{"compound": "InAl7N8", "space_group": "Cm, No. 8", "system": "B-for-In substitution (B_In), an ordered alloy", "method": "DD-RSH-CAM", "(0/2+) level relative to the valence band maximum [eV]": 0.62, "(0/2+) level's depth below the conduction band minimum [eV]": 4.61}